{"compound": "NiAl", "space_group": "Pm3̄m, no. 221", "system": "(111) surface, outer planes as cut: Al/Ni/Al/Ni at depths of 0.0/0.8/1.7/2.5 Å", "method": "optB88-vdW//rev-vdW-DF2", "remark": "not checked against measurements", "surface energy (at mid-range chemical potentials) [J/m^2]": 1.87}
{"compound": "a free-standing (010) film of 6 cation layers cut from polar orthorhombic (Pca21) HfO2", "system": "polar axis c, with 2 NH3 taken up on each face per 26 Å² cell", "method": "LDA on r2SCAN+rVV10 geometries", "remark": "not checked against measurements", "surface energy (mean of both faces, relative to the crystal and free NH3 at 0 K) [J/m^2]": 0.21, "energy with respect to the bulk monoclinic (P21/c) phase and isolated NH₃ at 0 K [meV per cation]": 107.4, "bulk energy of the parent phase with respect to monoclinic P21/c bulk [meV per cation]": 48.6, "[E(slab + n NH₃) − E(bare slab) − n E(NH₃)]/n [eV]": -1.574}